When intermetallic Ta3W2Ru (110) [P4/mmm] (9.0 Å film) is calculated with hybrid DFT (HSE06), the density of states within about 0.2 eV of the Fermi energy is 0.572 states/eV per atom.

We ran DFT-PBEsol on the (010) surface of La3RuTe [C2/m] (8.6 Å film) and found that its E_surf is 0.86 J/m².

When a substitutional Hf impurity at the Mg site (3-fold site) in magnesium boronitride (Mg3BN3) [P63/mmc] (1 in 18) is calculated with DFT (r2SCAN) (remark: doubtful), the total spin moment ms of the cell is 0.250 μ_B and the largest on-site spin moment is 0.034 μ_B.

We ran PET-MAD-S 1.6 (machine-learned potential) on Zr3SiN [Cmcm] and found that its arithmetic mean of the Voigt and Reuss shear moduli is 88.54 GPa, its E_VRH is 219.5 GPa, its VRH Poisson's ratio is 0.239, its vL (polycrystal) is 6.408 km s⁻¹, its polycrystalline transverse sound velocity is 3.750 km s⁻¹ and its θD from elastic constants is 484.8 K.

We ran DFT-PBEsol on In substituting for Ge in YAlGeO5 [Pbam] (1 in 4) and found that its total spin moment ms of the cell is 1 μ_B and its largest on-site spin moment is 0.129 μ_B.

We ran vdW-DF-cx on a sheet of PtS2 [Pbca] (4 layers) and found that its ionisation energy is 5.35 eV.

When Y2FeCo3 [P63/mmc] is calculated with HISS, the density of states within about 0.4 eV of the Fermi energy is 0.409 states/eV per atom, the DOS spin polarization near EF is -21.40 % and the largest on-site spin moment is 2.954 μ_B.

When the (11-20) surface of Ba2Pd6CuP (barium palladium copper phosphide) [R-3m] (6.8 Å film) is calculated with PET-OMat-S (machine-learned potential), the E_surf is 0.70 J/m².

When Hf2CoN2 [Fmmm] is calculated with DFT-PBEsol, the density of states within about 0.4 eV of the Fermi energy is 0.358 states/eV per atom, the largest on-site spin moment is 0.000 μ_B and the DOS spin polarization near EF is -3.92 %.

When a substitutional Fe impurity at the Co site (site 1 of 2) in B2Co3O6 kotoite (1 in 12) is calculated with SOGGA11 (remark: not the ground state; doubtful: it includes the strain energy of another functional's geometry), the ΔE_sub is -0.57 eV.

We ran hybrid DFT (HSE06) on intermetallic Co2Pt2Cu (010) [Imm2] (7.2 Å film) (remark: doubtful: it includes the strain energy of another functional's geometry) and found that its E_surf is 1.70 J/m².

We ran hybrid DFT (HSE06) on χ-C2Fe5 (001) (12.2 Å film) and found that its density of states within about 0.2 eV of the Fermi energy is 0.243 states/eV per atom, its DOS spin polarization near EF is -29.71 % and its largest on-site spin moment is 3.016 μ_B.

When the (001) surface of Ti2TaGe6 (titanium tantalum germanide) [C222] (20.2 Å film) is calculated with hybrid DFT (HSE06) (remark: doubtful: it includes the strain energy of another functional's geometry), the E_surf is 1.81 J/m².

When the (010) surface of CsPdBr3 [C2/m] (10.7 Å film) is calculated with DFT-PBEsol, the EA is 4.65 eV.

When a neutral Hf-on-Sn antisite defect in intermetallic HfZrSn [Pnma] (24-atom cell, from the pure elements) is calculated with vdW-DF2 (remark: doubtful: it includes the strain energy of another functional's geometry), the energy of formation is 0.94 eV.

We ran hybrid DFT (HSE06) on a neutral Ga-on-Al antisite defect (site 5 of 6) in Al6AsGaP6 [R3m] (42-atom cell) and found that its calculated maximum bandgap in the neighbourhood of the Fermi energy is 2.038 eV and its calculated energy gap between occupied and unoccupied states is 2.038 eV.